Computed values

Al₃Hf₄ in P6/mmm, No. 191, no spin; r²SCAN; density 9.90 g/cm³; cohesive energy 5.62 eV/atom; states at Fermi level 0.331 per eV per atom [measured: Al3Hf4 (P6/mmm): density = 9.844 g/cm³ (X-ray)]
BaPtAs in P-6m2, no spin; r²SCAN+rVV10; density 8.79 g/cm³; cohesive energy 4.93 eV/atom; states at Fermi level 0.552 per eV per atom
MnNiSi in P-62m; r²SCAN; density 6.50 g/cm³; energy above competing phases 6 meV/atom; cohesive energy 4.71 eV/atom; states at Fermi level 0.24 per eV per atom
BiCdCs₄P in R3m, No. 160; PBE; density 3.93 g/cm³; energy above competing phases -25 meV/atom; cohesive energy 1.74 eV/atom
BaMn2O3 in Immm; PBE; density 5.81 g/cm³; energy above competing phases 159 meV/atom; cohesive energy 4.95 eV/atom
CoLiAs in P4/nmm, No. 129; PBE; density 5.45 g/cm³; energy above competing phases -37 meV/atom; cohesive energy 3.70 eV/atom; states at Fermi level 0.84 per eV per atom
Hg₄OF₂ in Cc, No. 9; r²SCAN+rVV10; density 10.07 g/cm³; energy above competing phases 20 meV/atom
Tl3AsSe3 in R3m; r²SCAN+rVV10; density 7.63 g/cm³; energy above competing phases -24 meV/atom; cohesive energy 2.97 eV/atom [measured: density = 7.7 g/cm³]
Sn₂Ir₂HfSb in P-4m2, No. 115; r²SCAN; density 12.04 g/cm³; cohesive energy 5.60 eV/atom; states at Fermi level 0.265 per eV per atom
Cr₂Mn₃S₆ in C2/m, No. 12; r²SCAN+rVV10; density 4.05 g/cm³; energy above competing phases 59 meV/atom; cohesive energy 4.35 eV/atom
B2 MgLi in Pm-3m, No. 221; r²SCAN; density 1.28 g/cm³; energy above competing phases -11 meV/atom; cohesive energy 1.70 eV/atom; states at Fermi level 0.39 per eV per atom
InLiRb₂I₆ in R-3, No. 148; r²SCAN+rVV10; density 4.47 g/cm³; energy above competing phases 37 meV/atom; cohesive energy 2.64 eV/atom